Y2TaNbN4O2 [Pm] by rMGGAC (remark: doubtful) -> electron band mass 1.17 mₑ
HfNAt [Pmmn], sheet, 2 layers by SCAN+rVV10 -> electron band mass 0.26 mₑ
orthorhombic Hg2MgS3 [No. 36] by DFT (PBEsol) -> electron band mass 0.11 mₑ
triclinic ordered ZrIBr0.5Cl0.5 [No. 1] by rVV10 (remark: doubtful) -> electron band mass 0.86 mₑ
YScCu2O4 [P-3m1] by DFT (PBEsol) -> electron band mass 0.87 mₑ
monoclinic ordered WS1.5Te0.5 [No. 12] by BEEF-vdW -> electron band mass 0.58 mₑ
monoclinic scandium orthoniobate [No. 12] by r2SCAN meta-GGA -> electron band mass 1.03 mₑ
monoclinic Hg2SnCs2Te4 [No. 12] by r²SCAN+rVV10 (remark: doubtful) -> electron band mass 0.51 mₑ
rhombohedral Bi2PbS4 [No. 166] by SCAN -> electron band mass 0.23 mₑ
β-silyl rubidium by DFT (PBEsol) -> electron band mass 0.86 mₑ
monoclinic PbGe3STe2Se [No. 8] by r2SCAN meta-GGA -> electron band mass 0.22 mₑ
orthorhombic PdCaO3 [No. 63] by DFT-LDA -> electron band mass 0.97 mₑ
rhombohedral NiGeO3 [No. 148] by r2SCAN meta-GGA -> electron band mass 1.65 mₑ
monoclinic PbK2SeTe [No. 11] by DFT (PBEsol) -> electron band mass 0.36 mₑ
cubic TlKCl2 [No. 225] by DFT-LDA -> electron band mass 0.48 mₑ
cubic HgBe3Te4 [No. 215] by r2SCAN meta-GGA -> electron band mass 0.16 mₑ